DFT results

Task: estimate the PBE0-D3(BJ)/SMD//B3LYP-D4 result for the aqueous oxidation of the Si-H bond of Si(SiH3)(OH)2-H (a cluster model of silicon) by peracetic acid (3 further explicit waters, etchant at 1 mol/L, multistep oxidation) (remark: this method missed its lab check).
Answer: ΔG(separated reactants → intermediate adduct) at 25 °C 50.3 kJ mol⁻¹ and Gibbs free energy of TS2 (H–O bond formation, Si–H and O–O bond cleavage) relative to the separated reactants at 25 °C 78.8 kJ mol⁻¹

Task: estimate the r2SCAN-D4/SMD//B3LYP-D4 result for the aqueous cleavage of the Si-O bond of Si-OH at a corner of the cube Si8O12, whose other corners bear H (a cluster model of SiO2) by water (helped by H3PO4) (3 further explicit waters, etchant at 1 mol/L, associative path) (remark: this method missed its lab check; a structure keeps a stray imaginary mode).
Answer: ΔG(separated reactants → intermediate adduct) at 25 °C 59.6 kJ mol⁻¹

Q: What does r2SCAN-D4/SMD//B3LYP-D4 give for the aqueous cleavage of the W-O bond of WO2(OH)-OWO2OH (a cluster model of WO3) by H3PO4 (3 further explicit waters, etchant at 1 mol/L, a path on which the metal first binds the new group) (remark: this method missed its lab check; includes the metal's uptake of water; the metal may hold too few waters; forms with a further bridge, which can be much lower, were left out)?
A: The G$_{rel}$ of the intermediate after coordination of a new non-water ligand to the metal and before bond cleavage (25 °C, reference: separated reactants) is -51.1 kJ mol⁻¹, the G$_{rel}$(TS2) at 25 °C (W–O bond rupture, isolated reactants = 0) is -2.2 kJ mol⁻¹ and the free energy of the product complex with respect to the isolated reactants at 25 °C is -31.3 kJ mol⁻¹.